manganese arsenide MnAs2 in I212121
functional: DFT (r2SCAN)
current spin polarization P (maximized over direction): 0.0 %
maximum altermagnetic splitting ΔE_max: 0.00 eV
average altermagnetic spin splitting: 0.000 eV
altermagnetic (AM) stabilisation energy ΔE = min(E_non-AM) − min(E_AM): -7.8 meV per magnetic atom

LiPuPt intermetallic in P63/mmc
functional: DFT (PBE)
formation energy: -0.52 eV/atom

thallium zinc platinum sulfide Tl2Zn2Pt3S6 in R-3m
functional: r²SCAN+rVV10
crystal density: 8.48 g/cc
ΔE vs. competing phases: 37 meV atom⁻¹
cohesive energy of the solid: 4.07 eV/atom

Pb2Fe2O5 in I-4m2
functional: r²SCAN+U
crystal density: 6.68 g/cc
ΔE vs. competing phases: 74 meV atom⁻¹
lab value: Pb2Fe2O5 (tetragonal): density = 8180 kg/m³

cesium chromium bismuth antimonide CsCrBi2Sb in Pm
functional: DFT (r2SCAN)
maximum local magnetic moment: 3.21 Bohr magnetons
volume magnetization μ_0M: 0.00 T
absolute DOS spin polarization at E_F: 0.0 %

neodymium osmium silicide Nd2Os3Si3 in P4/nmm, spin polarization neglected
functional: DFT (r2SCAN)
crystal density: 10.49 g/cc
total density of states (TDOS) at E_F: 0.622 per eV per atom

YCr2NbS6 in R-3
functional: r²SCAN+rVV10
crystal density: 3.91 g/cc
ΔE vs. competing phases: 139 meV atom⁻¹
cohesive energy of the solid: 5.06 eV/atom

thallium zinc selenide Tl2ZnSe4 in Fd-3m
functional: HSE06+D3
average volume per atom: 25.2 Å³/atom

cesium sodium bismuth chloride Cs2NaBiCl6 in Fm-3m
functional: DFT (r2SCAN)
crystal density: 3.67 g/cc
ΔE vs. competing phases: -11 meV atom⁻¹
cohesive energy of the solid: 3.13 eV/atom

barium lanthanum chromium oxide BaLaCrO4 in I4mm
functional: r²SCAN+U
formation energy: -3.11 eV/atom

lutetium boride Lu3B16 in Amm2
functional: DFT (r2SCAN)
crystal density: 5.97 g/cc
ΔE vs. competing phases: 92 meV atom⁻¹
cohesive energy of the solid: 6.29 eV/atom
total density of states (TDOS) at E_F: 0.15 per eV per atom

yttrium silver sulfide YAgS2 in R-3m
functional: HSE06, on the structure from r²SCAN+rVV10
ion-clamped dielectric constant from the HSE06 hybrid functional: 6.46

scandium iridium boride Sc2Ir5B3 in P4/mbm
functional: DFT (r2SCAN)
crystal density: 14.46 g/cc
cohesive energy of the solid: 6.95 eV/atom
total density of states (TDOS) at E_F: 0.123 per eV per atom

iron niobium oxide FeNbO3 in Pnma
functional: r²SCAN+U
formation energy: -2.22 eV/atom

potassium copper sulfide KCuS in Pnma
functional: DFT (r2SCAN)
crystal density: 2.54 g/cc
ΔE vs. competing phases: -7 meV atom⁻¹
cohesive energy of the solid: 3.43 eV/atom

MnAl2O4 spinel in Fd-3m
functional: r²SCAN+U+rVV10
theoretical E_g (direct): 3.66 eV

F6 Na1 P1 in R-3
functional: DFT (r2SCAN)
formation energy: -2.96 eV/atom

sodium bismuth tin sulfide NaBiSnS4 in P4122
functional: DFT (r2SCAN)
formation energy: -0.69 eV/atom

sodium europium hafnium oxide NaEuHf2O6 in Cmmm
functional: DFT (r2SCAN)
maximum local magnetic moment: 6.18 Bohr magnetons
volume magnetization μ_0M: 0.53 T
absolute DOS spin polarization at E_F: 87 %
FM stabilisation energy against the most favourable competing order: 7 meV per magnetic atom

Na4SnSe4 in P-421c
functional: DFT (r2SCAN)
formation energy: -1.10 eV/atom

RhPtAg2Cd4 intermetallic in P4/mmm
functional: r²SCAN+rVV10
average volume per atom: 17.2 Å³/atom

PbIBr in Pnma
functional: DFT (r2SCAN)
average volume per atom: 34.6 Å³/atom

As1 Fe1 Ge1 Ir1 in P21/m
functional: DFT (r2SCAN)
crystal density: 11.06 g/cc
ΔE vs. competing phases: 158 meV atom⁻¹
cohesive energy of the solid: 4.81 eV/atom
total density of states (TDOS) at E_F: 0.41 per eV per atom

LiCo5 intermetallic in Cmmm
functional: DFT (r2SCAN)
formation energy: 0.07 eV/atom